DFT results

| crystal | symmetry | case | method | remark | result |
|---|---|---|---|---|---|
| RhKF6 | #166 | (11-20) surface plane, 11.3 Å slab | HSE | doubtful: this k-mesh is coarse for a metal | electron affinity 8.15 eV |
| ZnCd4S4Se | #44 | Hg_Cd center (site 4 of 4), 1 out of 12 | r²SCAN | - | lattice constant a 4.107 Å; lattice parameter b 4.107 Å; cell length c 29.41 Å; doped-site bond distance d_avg, averaged over the 4 nearest neighbours 2.564 Å; relative change in volume per atom 0.182 % |
| Ni4PtFe4Mn | #99 | (110) surface plane, 3.6 Å slab | r²SCAN | - | net spin moment 2.03 μB per atom |
| InAg3Mg2 | #65 | - | r²SCAN | - | lattice constant a 4.749 Å; lattice parameter b 14.24 Å; cell length c 6.578 Å; volumetric mass density 7.272 g/cm^3; average nearest-neighbor distance 2.857 Å; shortest nearest-neighbor distance 2.836 Å |